Calculated properties

| crystal | symmetry | system | functional | remark | result |
|---|---|---|---|---|---|
| BiSc2SbO8 | Cmmm | - | r²SCAN | - | hole conductivity effective mass (directional harmonic mean) 1.701 mₑ |
| ZrS2 | R-3m | - | rVV10 | - | hole conductivity effective mass (directional harmonic mean) 0.781 mₑ |
| ZnMnF4 | P21/c | - | SOGGA | not the ground state; doubtful | hole conductivity effective mass (directional harmonic mean) 2.630 mₑ |
| Bi2O2BrI | P4mm | - | LDA | - | hole conductivity effective mass (directional harmonic mean) 0.685 mₑ |
| ZrOTe | P4/nmm | freestanding sheet, thickness of 2 layers | mTASK | - | hole conductivity effective mass (directional harmonic mean) 0.313 mₑ |
| SnAg2RaSe4 | I222 | - | r2SCAN+SOC | - | hole conductivity effective mass (directional harmonic mean) 0.424 mₑ |
| Al6P2As3Sb | Pmm2 | - | r²SCAN | - | hole conductivity effective mass (directional harmonic mean) 0.318 mₑ; Voigt–Reuss–Hill shear modulus 44.80 GPa; VRH-averaged elastic modulus E 112.4 GPa; Poisson's ratio (Voigt–Reuss–Hill average) 0.255; Vickers hardness HV from an empirical formula 6.765 GPa; polycrystalline longitudinal sound velocity 6.300 km s⁻¹ |
| SnGeSTe | Pm | freestanding sheet, 1L nanosheet | r2SCAN+rVV10 | - | hole conductivity effective mass (directional harmonic mean) 0.151 mₑ |
| HfNAt | Pmmn | freestanding sheet, thickness of 2 layers | rev-vdW-DF2 | doubtful | hole conductivity effective mass (directional harmonic mean) 0.504 mₑ |
| Al2Ga3B3P8 | P222 | - | r²SCAN | - | hole conductivity effective mass (directional harmonic mean) 0.277 mₑ |
| HgPb2Br4 | C2/m | - | SOGGA | - | hole conductivity effective mass (directional harmonic mean) 0.412 mₑ |
| Ga2GeS | I-42d | - | optB88-vdW | doubtful: the gap is so narrow that the bands may be inverted | hole conductivity effective mass (directional harmonic mean) 0.051 mₑ |
| Pb6ZnMgS8 | P-1 | - | r²SCAN | - | hole conductivity effective mass (directional harmonic mean) 0.237 mₑ |
| MgRaSbH | P3m1 | - | HSE06 | - | hole conductivity effective mass (directional harmonic mean) 0.428 mₑ |
| Al2Ge2O7 | C2/c | - | TPSS | - | hole conductivity effective mass (directional harmonic mean) 4.749 mₑ |
| MgB2S4 | I4/m | - | PBEsol | - | hole conductivity effective mass (directional harmonic mean) 0.624 mₑ; Voigt–Reuss–Hill shear modulus 26.79 GPa; VRH-averaged elastic modulus E 65.82 GPa; elastic stiffness constant C11 67.45 GPa; elastic stiffness constant C12 20.25 GPa |